crystal; space group; theory; result
Be₂GeLa₂O₇; #113; r2SCAN meta-GGA; mean polar LO phonon energy 66 meV
Ba2MgGe2O7; P-421m; r2SCAN meta-GGA; "peak electromechanical coupling k² of the shear thickness mode 0.7 %; largest effective transverse piezoelectric coefficient of a clamped film 0.16 C/m2; maximum energy harvesting figure of merit 0.4 GPa"